DFT-HSE06 gives a defect pair of yttrium incorporated on the lanthanum sublattice and yttrium incorporated on the lanthanum sublattice in hexagonal La2O3 (charge -1, spin 1/2, about C1 symmetry, nucleus: Y with 7 O at 2.22 to 2.95 Å, part of the defect, 5.26 Å from the atom with the most spin) (remark: the defect's images may have set the spin's place; the isotropic part lacks core polarization) a ⁸⁹Y isotropic hyperfine coupling constant of 1.95 MHz and a ⁸⁹Y uniaxial hyperfine constant (A∥ − a_iso)/2 of -0.59 MHz.

r²SCAN+rVV10 predicts that the band of the rock of CH3 bonded to N (mixed with the antisymmetric deformation of CH3 bonded to N; the highest in wavenumber of 4 such; one mode per cell) at the reacting site after the step SiMe3(NMe2) → SiMe3* + NMe2* on adsorbate-free α-quartz SiO2(0001) closed by ≡Si-O-Si≡ bridges (slab model with a cell area of 1.4 nm²) (remark: such values missed their lab check in r2SCAN+rVV10; the product may have lower forms) has an ω_harm of 1307 cm⁻¹ and a harmonic band position after H → D exchange of 1232 cm⁻¹.

ωB97M-V//ωB97X-D3(BJ) predicts that gaseous Nb(tBu)Cl4 (name: (tert-butyl)tetrachloroniobium) has a cation relaxation energy, E(relaxed) − E(at neutral geometry), for a cation in loosely bound fragments of -2.30 eV and an E(anion, optimized) − E(anion, neutral geometry) of -0.35 eV.

r²SCAN with HSE06 band edges predicts that platinum incorporated on the niobium sublattice in ferroelectric LiNbO3 (under the most favourable growth conditions for the dopant, Δμ_Pt = -0.03 eV and Δμ_Nb = -7.72 eV relative to the elemental phases) (remark: not checked against measurements) has an energy of formation for net charge -2 with the electron chemical potential at the VBM of 7.87 eV, an energy of formation for net charge -3 with the electron chemical potential at the VBM of 11.99 eV and a formation energy (EF = Eg/2) of 1.37 eV.

DFT-r2SCAN predicts that InP (space group P63mc) (wurtzite structure, in tension along [10-10], other stresses relaxed) has a small-strain Young's modulus of 93 GPa.

DFT-r2SCAN predicts that Cl interstitial in amorphous In-Ga-Zn-O (In:Ga:Zn = 1:4:1) (at a site where it rests at charge -1 as a chloride ion, with Cl bonded to Zn at 2.50 Å, In at 2.60 Å, Zn at 2.66 Å, Fermi level at the conduction band minimum, against ½Cl2) (remark: a learned potential made the glass; not checked against measurements; one site in one model) has a defect formation energy E^f[X^q] for q = -1 of -1.05 eV.

DFT-HSE06 gives Cr on B's site in cubic BAs (space group F-43m) (in its lowest form at each charge) (remark: not checked against measurements) a (−/0) defect level above the top of the valence band of 1.13 eV, a pressure coefficient of the energy separation from the VBM up to the (0/-1) level of 6 meV/GPa and a linear pressure coefficient of E_CBM − ε(0/-1) of -13 meV/GPa.

r²SCAN+rVV10 gives monolayer F-terminated Si(111) (one F per top Si atom) after uptake of a further 3.5 F atoms per nm² (in-plane supercell area: 1.15 nm2) (remark: a rebuilt layer, which a real surface needn't reach) a Q_Bader (mean) of added F bound to 1 Si of -0.86 e and a mean F-Si bond length for added F bonded to 1 Si of 1.580 Å.

harmonic transition-state theory on r²SCAN+rVV10//rev-vdW-DF2 predicts that the reaction Sc(Me-amd)Cp2* → Sc(CH3NC(CH3)NCH2)Cp2* + H* on Al/Sc-terminated Al3Sc(111) precovered with 2.5 CH3CH(CH2)CH3 per nm² (2.03 nm² cell, Me-amd: N,N'-dimethylacetamidinate) (remark: the same calculation in rev-vdW-DF2 missed its lab check on clean surfaces' barriers; may be too fast, as any rise to the separated fragments isn't counted) has a log10 of the forward rate constant in s⁻¹ at 200 °C of -0.8, a log10 of the forward rate constant in s⁻¹ at 300 °C of 1.6 and a log10 of the forward rate constant in s⁻¹ at 400 °C of 3.2.

DD-RSH-CAM predicts that K on Al's site in GaAl3P4 (space group P-43m) (an ordered alloy) has a nearest-neighbor K-P distance (charge state +3) of 3.02 Å, a K dopant offset from the lattice site at q = +3 of 0.95 Å, a nearest-neighbor K-P distance (charge state +1) of 2.85 Å, a K dopant offset from the lattice site at q = +1 of 0.68 Å, a nearest-neighbor K-P distance (charge state 0) of 2.78 Å and a K dopant offset from the lattice site at q = 0 of 0.71 Å.

PBEsol on r²SCAN geometries predicts that nickel diffusion via vacancies in cubic Mo3Si (molybdenum silicide) (space group Pm-3n) (on the Mo sublattice, in a pair with one Mo vacancy) (remark: not checked against measurements; an upper bound; activation energies built on it missed their lab check) has an activation energy for migration in three dimensions of 2.07 eV and a peak energy of the highest impurity–vacancy exchange step, measured from the most strongly bound impurity–vacancy pair of 1.01 eV.

PBEsol on r²SCAN+rVV10 geometries predicts that a substrate-free ZrO2 film with a thickness of 8 cation layers, cut parallel to the (101) plane of the polar Pca21 crystal (polar axis along c, uptake of 1 HCl per face per 37 Å² cell, face polarity as cut) (remark: not checked against measurements; the film left that phase as it relaxed, and what it became depends on the search; sensitive to the arrangement of H) has a vacuum level of the positively polarized surface relative to the negatively polarized surface of 0.06 eV.

PBEsol on HSE06 geometries predicts that a defect pair of magnesium at a substitutional site and nitrogen at a substitutional site in cubic diamond (C) (Q = 0, S = 1/2, point group ~Cs) (remark: not a gapped ground state in this method) has a sum of C atomic spin populations of 0.93 electrons, a sum of Mg atomic spin populations of 0.07 electrons and a sum of N atomic spin populations of 0.00 electrons.

DFT-r2SCAN gives a defect pair of nitrogen incorporated on the oxygen sublattice and yttrium incorporated on the zirconium sublattice in HfZrO4 (hafnium zirconium oxide) (space group Pc) (polar orthorhombic, layer-by-layer Hf/Zr ordering on (001), defect charge 0, O site (nearest neighbors: 2 Hf at 2.04–2.13 Å, 1 Zr at 2.17 Å)) a Bader charge of one O atom 4.2 Å from the defect center of -1.34 e.

r²SCAN molecular dynamics gives the recoil ejection of GeCl from the surface of bare p(2×2) buckled-dimer (100) surface of germanium modified by adding 3.1 HCl per square nanometer (one run with GeCl recoiling as a unit at an initial 6.964 eV along the outward normal, bound to the surface by 3 Ge–Ge bonds, its Ge starting 2.03 Å below the uppermost atom, 1.28 nm² supercell at 0 K) a magnetic moment summed over the atomic spheres of the GeCl at 16.19 fs of 0.00 μB, a magnetic moment summed over the atomic spheres of the GeCl at 31.59 fs of 0.00 μB, a magnetic moment summed over the atomic spheres of the GeCl at 51.39 fs of 0.00 μB, a magnetic moment summed over the atomic spheres of the GeCl at 73.39 fs of 0.04 μB, a magnetic moment summed over the atomic spheres of the GeCl at 97.59 fs of 0.02 μB and a magnetic moment summed over the atomic spheres of the GeCl at 128.39 fs of 0.00 μB.

PBEsol on HSE06 geometries predicts that a defect pair of oxygen incorporated on the phosphorus sublattice and zinc incorporated on the gallium sublattice in zinc-blende GaP (space group F-43m) (charge -1, spin 1/2, about Cs symmetry, nucleus: Zn with 1 O at 2.12 Å and 3 P at 2.38 to 2.40 Å, part of the defect, 3.61 Å from the atom with the most spin) (remark: this charge is never the stable one) has a CQ(⁶⁷Zn) of 9.46 MHz and a net spin within the atom's Voronoi cell of 0.024 electrons.

r²SCAN+rVV10//rev-vdW-DF2 predicts that the reaction Ir(cod)(Cp)* + O* → Ir(cyclo[CCH2CH2CHCHCH2CH2CH])(Cp)* + OH* on Ir(111) precovered with 7.4 O per nm² (1.61 nm² cell, cod: 1,5-cyclooctadiene) (remark: the same calculation in rev-vdW-DF2 missed its lab check on clean surfaces' barriers; the barrier may be too high, as the path starts above the reactants' lowest state) has an activation barrier from reactants adsorbed at infinite separation of 1.70 eV.

PBEsol ΔSCF on HSE06 geometries predicts that a Ga atom (bonded to 1 Ga at 2.37 Å and 3 As at 2.48 to 2.50 Å; bonded to the added Ga; 6.3 Å into the Al0.25Ga0.75As from the interface) at Ga on As's site (charge -2; 5.0 Å into the Al0.25Ga0.75As from the interface) in a stack of Al0.25Ga0.75As coherently grown on (001)-oriented GaAs (remark: atoms' shifts narrowly missed their lab check; one small model of the interface; the alloy is an ordered stand-in; includes this model's interface dipole) has a Ga 2p BE shift (reference: mean line position inside defect-free GaAs) of -1.02 eV, an initial-state Ga 2p CLS vs. the mean line of the defect-free GaAs interior of -0.98 eV and a core-hole relaxation part of the Ga 2p chemical shift with respect to the mean line inside the defect-free GaAs of -0.04 eV.

DFT-r2SCAN gives carbon incorporated on the aluminum sublattice in 2H-AlN (spin-polarized, total moment 0 μB at charge state -1 and 1 μB at charge state -2, not the lowest-energy structure but a metastable one at charge state -1) (remark: it has rearranged away from the named sites; one charge is never the lowest (negative U); one vibration describes it poorly; such values missed their lab check) a Huang–Rhys factor on the q = -1 potential energy surface, starting from the q = -2 structure of 22, an energy of the effective phonon mode at charge -1, 1D configuration coordinate for the -1/-2 transition of 64 meV, an energy of the effective phonon mode at charge -2, 1D configuration coordinate for the -1/-2 transition of 40 meV and an emission bandwidth at 0 K for hole capture by a center of charge -2 of 0.39 eV.

r²SCAN+rVV10 predicts that the band of the skeletal bend at CH bonded to two C and Co (mixed with the antisymmetric Co-C stretch of CH bonded to two C and Co; 2 modes per cell) at the reacting site after the step CoCp(CO)2 → Co(C5H5)(CO)* + CO* on bare Rh(111) surface (slab model with a cell area of 1.0 nm²) (remark: such values missed their lab check in r2SCAN+rVV10; the product may have lower forms) has a minimum harmonic wavenumber among the band's modes of 587 cm⁻¹ and a maximum harmonic wavenumber among the band's modes of 591 cm⁻¹.

ωB97M-V/SMD//B3LYP-D4 gives the aqueous oxidation of the Si-Si bond of Si(SiH3)(OH)2-SiH3 (a cluster model of silicon) by H2O2 (4 further explicit waters, etchant at 1 mol/L, multistep oxidation) (remark: this method missed its lab check) a Gibbs energy of activation at 25 °C taken as the largest increase from the reactants or any preceding minimum of 89.3 kJ/mol, a common logarithm of the transition-state theory (TST) rate per bond per second in 1 molar etchant at 25 °C of -2.9 and a dilute-limit log k at 25 °C (k = second-order Eyring rate constant per bond in M⁻¹ s⁻¹) of -2.9.

DFT-HSE06 gives F on O's site next to a vacancy of Y in cubic Y2O3 (space group Ia-3) (charge -1, spin 1/2, on the Y site with 6 O at a mean 2.28 Å, about C1 symmetry, nucleus: O with 3 Y at 2.15 to 2.21 Å, 3.19 Å from the atom with the most spin) (remark: this charge is never the stable one) an a_iso(¹⁷O) of -3.21 MHz, a ¹⁷O dipolar hyperfine coupling T (A∥ = a_iso + 2T) of -3.94 MHz, a ¹⁷O CQ of -1.38 MHz, an EFG asymmetry parameter η of 0.15, a net spin within the atom's Voronoi cell of 0.022 electrons and a spin-up minus spin-down s occupation in the atom's PAW sphere of 0.001 electrons.

DFT-r2SCAN gives cleavage along a (0001) plane doped with Ga at Ru sites in hexagonal Ru (space group P6_3/mmc) (1 Ga per 4 primitive in-plane unit cells (planar density 3.95 × 10¹⁴ cm⁻²), electrically neutral cell, fracture plane between layers initially 2.13 Å apart) (remark: not checked against measurements; r2SCAN probably overstates the clean faces' magnetism) a relaxed W_sep (total for the two surfaces) of 4.89 J/m².

r²SCAN+rVV10//rev-vdW-DF2 predicts that conversion of Mo((CH3)3CN)2(NH3)* to Mo((CH3)3CN)2* + NH3* on the Mo/N-terminated (001) facet of β-Mo2N (remark: this method puts whole depositions too far uphill; the program warned about an electronic state) has a reaction energy at infinite separation of the adsorbed species of -0.81 eV.

LAK with a full core hole on r²SCAN geometries gives an O atom (of a hydroxyl; neighbours Ga at 2.04 Å (which has 5 O), In at 2.26 Å (5 O), In at 2.42 Å (6 O); H at 0.976 Å; 0.98 Å from the defect) at interstitial H (charge +1; as a hydroxyl; nearest metals Ga at 2.5 Å, In at 2.8 Å, In at 2.9 Å, In at 3.0 Å and In at 3.0 Å) in low-density non-crystalline InGaZnO4 (mass density 4.75 g/cm³) (broadened by 1 eV, energy scale aligned to the experimental peak of ZnO) (remark: not checked against measurements; a learned potential made the glass; includes a lasting rearrangement of the glass) a peak absorption cross section at the oxygen K edge (1st peak out of 2) of 1.81 Mb and a σ_peak (O K-edge, 2nd of 2 peaks) of 0.50 Mb.

harmonic transition-state theory on rev-vdW-DF2 predicts that the reaction AlCpI2* → AlCpI* + I* on Al-terminated NiAl(100) (remark: this method missed its lab check on barriers) has a common logarithm of the reaction probability per molecule striking the surface from the gas at 300 °C of 0.0.

ωB97M-V/SMD//B3LYP-D4 with 12 explicit outer waters predicts that the aqueous equilibrium [Cr(H2O)6]³⁺ + C10H12N2O8⁴⁻ ⇌ [Cr(C10H12N2O8)]⁻ + 6 H2O (ligand, in any protonation state: ethylenediaminetetraacetate) (remark: this method missed its lab check; the method's mean absolute error on like measurements is 2.5 log units) has a log₁₀ K_bind (25 °C) of 36.6 and a standard Gibbs free energy of reaction at 25 °C of -209.1 kJ/mol.

RPBE//rev-vdW-DF2 gives the reaction Si2H6* → 2 SiH3* on Si-terminated tetragonal WSi2(112) precovered with 14.5 Si per nm² (periodic surface cell of 1.24 square nanometres) (remark: the surface itself rearranges; the layer rearranges into a lower form than its reference; an adsorbed state may be short-lived; the search may have missed a lower arrangement of the layer) an energy barrier for the surface reaction from the adsorbed initial state of 1.30 eV.

RPBE//r²SCAN+rVV10 gives the ligand transfer F* + TiCl4 → Cl* + TiFCl3, which hands Cl to a top Al atom (originally bonded to 3 O and 3 F; already with 1 Cl in place of as many F) on fluorinated (0001)-oriented alpha-phase Al2O3, fluorine areal density 15.3×10¹⁴ cm⁻² (in-plane supercell area: 1.37 nm2) (remark: not checked against measurements; a surface atom is also pulled from its site; the product has a lower form) a reaction energy at infinite separation of both reactants and products of 1.00 eV and an E_des of the gaseous product of -0.58 eV.

DFT-r2SCAN predicts that the polar Pca2₁ phase of Hf0.75Zr0.25O2 with 6.25 cat.% Ge (σ = 0, one Hf23Zr7Ge2O64 SQS supercell, coherent polarization reversal with polar/spacer layer exchange) (remark: not checked against measurements; another path to the same state is lower) has an energy barrier for polarization reversal of 24.4 meV per formula unit.

DFT-HSE06 predicts that aluminum substituting for indium near the interface of amorphous Al2O3 on amorphous In3GaZn2O8 (0.1 Å from interface 1 in a-Al2O3, coordinated by 5 O) (remark: one site in one model; involves a charge at which the stack's own anions bond to each other; this method missed its lab check) has a +2/0 CTL referenced to the VBM of amorphous In3GaZn2O8 of 1.02 eV, a trap level (+2/0) below EC of a-In3GaZn2O8 of 1.25 eV, a +2/0 CTL referenced to the VBM of amorphous Al2O3 of 0.85 eV and a trap level (+2/0) below EC of a-Al2O3 of 4.59 eV.

ωB97M-V/SMD//B3LYP-D4 gives the aqueous cleavage of the Si-O bond of SiF3-OSiH3 (a cluster model of SiO2) by HF2⁻ (4 further explicit waters, etchant at 1 mol/L, associative path) (remark: this method missed its lab check) an activation free energy at 25 °C (largest rise from the reactants or any earlier minimum, on or off the pathway) of 25.8 kJ/mol and a common logarithm of the transition-state theory (TST) rate per bond per second in 1 molar etchant at 25 °C of 8.3.